Computed values

At the SevenNet-l3i5 (machine-learned potential) level, Rb2Cs2ThO4 [C2/m] (remark: without LO-TO splitting) shows a highest optical phonon frequency at Γ of 452 cm⁻¹.

At the DFT (PBEsol) level, NaRbO2 [Imm2] shows a formation energy of -1.03 eV atom⁻¹.

At the DFT (r2SCAN) level, MgCd2ZnSe4 [Pm] (at 1 GPa) shows a length of lattice vector a of 6.875 Å, a length of lattice vector b of 4.185 Å, a c-axis lattice parameter of 7.275 Å, a D_calc of 5.001 g/cm^3, an average distance from each atom to its closest neighbor of 2.524 Å and a minimum first-shell distance around Mg of 2.551 Å.

At the MACE-MPA-0 (machine-learned potential) level, spinel zinc gallate [Fd3̄m] shows a V/N of 10.8 Å^3/atom.

At the optPBE-vdW level, MnSnTaS6 [P3m1] shows a formation energy of -0.76 eV atom⁻¹.

At the DFT (r2SCAN) level, orthorhombic AgYSSe [Cmm2] (uniaxial strain ε = +2.25% along [010]) (remark: without LO-TO splitting) shows a highest optical phonon frequency at Γ of 303 cm⁻¹.

At the MACE-MPA-0 (machine-learned potential) level, cubic MgNaSb [F4̄3m] shows a bulk modulus B of 41 GPa.

At the hybrid DFT (HSE06) level, cubic AlFe₂Mn [Fm3̄m] (remark: not the ground state; doubtful) shows a V/N of 14.1 Å^3/atom.